According to r2SCAN, YMg2Pd4Zn (R-3m) (remark: metallic, and in good metals electrons carry most of the heat) has a B/G of 5.82, a longitudinal wave speed c_L of 4.01 km/s, a transverse sound velocity of 1.50 km/s, a Debye-averaged speed of sound of 1.70 km/s, a θ_D of 197 K and an amorphous limit of the lattice thermal conductivity of 0.59 W/mK.